r2SCAN predicts that B2Nb3O12Rb3 (P31m, no. 157) has a mean net atomic charge of Rb from Bader analysis of 0.87 e, a mean net atomic charge of Nb from Bader analysis of 2.90 e, a mean net atomic charge of B from Bader analysis of 2.41 e and a mean net atomic charge of O from Bader analysis of -1.34 e.
r2SCAN predicts that Sr3Ga4O9 (P-1) has a mean net atomic charge of Sr from Bader analysis of 1.64 e, a mean net atomic charge of Ga from Bader analysis of 1.88 e and a mean net atomic charge of O from Bader analysis of -1.38 e.
r2SCAN+rVV10 predicts that LaYBiTe (lanthanum yttrium bismuth telluride) (R3m, no. 160) has a mean net atomic charge of La from Bader analysis of 1.50 e, a mean net atomic charge of Y from Bader analysis of 1.69 e, a mean net atomic charge of Bi from Bader analysis of -1.71 e and a mean net atomic charge of Te from Bader analysis of -1.49 e.
r2SCAN predicts that CuP4I (P21) has a mean net atomic charge of Cu from Bader analysis of 0.39 e, a mean net atomic charge of P from Bader analysis of 0.01 e and a mean net atomic charge of I from Bader analysis of -0.43 e.
r2SCAN gives Mg3MnSe4 (magnesium manganese selenide) (P2/c, no. 13) a mean net atomic charge of Mg from Bader analysis of 1.69 e, a mean net atomic charge of Mn from Bader analysis of 1.22 e and a mean net atomic charge of Se from Bader analysis of -1.57 e.
r2SCAN+rVV10 predicts that BaBiSe3 (barium bismuth selenide) (C2/m, no. 12) has a mean net atomic charge of Ba from Bader analysis of 1.49 e, a mean net atomic charge of Bi from Bader analysis of 1.11 e and a mean net atomic charge of Se from Bader analysis of -0.87 e.
r2SCAN gives Mg3Ir2Ga (Fd-3m) a mean net atomic charge of Mg from Bader analysis of 1.53 e, a mean net atomic charge of Ir from Bader analysis of -2.51 e and a mean net atomic charge of Ga from Bader analysis of 0.43 e.
r2SCAN gives Sc2ZrRu2 (Cmmm) a mean net atomic charge of Sc from Bader analysis of 1.18 e, a mean net atomic charge of Zr from Bader analysis of 1.54 e and a mean net atomic charge of Ru from Bader analysis of -1.95 e.